Computed values

Formula; Space group; System; Theory; Result
ThZr2N4; Fd-3m; -; r2SCANh; mean atomic volume 15.0 Å³ per atom
LiAlSiS4; Pc; -; r2SCAN+rVV10; mean atomic volume 20.5 Å³ per atom
rhombohedral ZnAl3ZrN5; R3m, no. 160; -; r2SCAN meta-GGA; computed E_gap 2.40 eV
monoclinic TiNb2; P2_1/m, no. 11; (201) face; r2SCAN+rVV10; electron work function 4.63 eV